La2Ni3As4 (No. 115); r²SCAN; convex hull distance ΔE_hull 32 meV per atom
Na3TmBi2S6 (No. 12); r²SCAN (remark: 4f levels left out); calculated band gap with SOC 1.77 eV; calculated minimum direct band gap with spin-orbit coupling 1.96 eV